1. tetragonal Al9Ti10 [I4/mmm]: r2SCAN net magnetization 0.00 μB/atom
2. orthorhombic TlNaSeS2 [Cmc2_1]: r2SCAN+rVV10 modulus of rigidity 11 GPa, modulus of elasticity in tension 29 GPa
3. monoclinic FeBiLaNaO6 [P2_1]: r2SCAN+U mean atomic volume 12.8 A^3/atom
4. rhombohedral Rh3La [R-3m]: r2SCAN formation energy -0.55 eV atom⁻¹
5. AgVCl4 [Imma]: r2SCAN+rVV10 maximum altermagnetic spin splitting 0.25 eV, average altermagnetic (AM) splitting of opposite-spin bands 0.033 eV, stabilization energy of the best altermagnetic state over the best non-altermagnetic state -0.6 meV per magnetic atom
6. monoclinic NbAl2O5F [C2/m]: r2SCAN+D4 theoretical density 4.12 g/cm3, ΔE vs. competing phases 65 meV atom⁻¹
7. orthorhombic CoCeSi [Pnma]: r2SCAN theoretical density 7.46 g/cm3, cohesive energy per atom 5.07 eV atom⁻¹, N(E_F) 0.605 per eV per atom
8. orthorhombic NiTaB [Cmcm]: r2SCAN theoretical density 12.63 g/cm3, ΔE vs. competing phases 2 meV atom⁻¹, cohesive energy per atom 6.91 eV atom⁻¹, N(E_F) 0.33 per eV per atom
9. hexagonal Co3Mo3Nb [P-6m2]: PBEsol mean atomic volume 13.2 A^3/atom
10. rhombohedral Co8Ge [R-3]: r2SCAN max. atomic moment 1.97 Bohr magnetons, magnetization 1.71 T, absolute spin polarisation at the Fermi level 67 %, ferromagnetic stabilization energy relative to the lowest competing magnetic order 211 meV per magnetic atom
11. cubic CaSrCs2H6 [Fm-3m]: r2SCAN formation energy -0.50 eV atom⁻¹
12. orthorhombic Pd2Ir3PaTh2 [Cmcm]: PBE net magnetization 0.00 μB/atom
13. monoclinic Fe2CuNa2O6 [C2]: r2SCAN+U net magnetization 0.00 μB/atom
14. hexagonal HgTlF3 [P6_3mc]: HSE06 net magnetization 0.00 μB/atom
15. YAgZnAs2 [P3m1]: r2SCAN+rVV10 formation energy -0.75 eV atom⁻¹
16. tetragonal Co4HfSi2 [P4_2/mnm]: r2SCAN formation energy -0.45 eV atom⁻¹